orthorhombic Na₂LiS₃ (#38), +1% (001) biaxial strain; PBE; reciprocal of the direction-averaged inverse hole effective mass 0.895 m_0